Simulation summary

rSCAN run on α-Ga2O3 in R-3c, (0001) surface, 6.8 Å film finished: calculated smallest direct gap = 3.566 eV; vs experiment: bulk Ga2O3 (α (corundum), R-3c): smallest direct gap 5.3 eV
DFT (LDA) run on Si2CGe in Pm, neutral C vacancy (site 2 of 3), 24-atom cell, from the pure elements (remark: doubtful: it includes the strain energy of another functional's geometry) finished: defect formation energy = 0.18 eV
DFT (PBEsol) run on HfPtSi(010) in Pnma, 3.9 Å thick film finished: mean distance to the nearest neighbour = 2.537 Å, distance between the film's outermost nuclei = 2.487 Å, shortest distance between two atoms = 2.466 Å
DFT (r2SCAN) run on NiSi3TiZr(010) in Amm2, 5.6 Å thick film finished: work function = 4.40 eV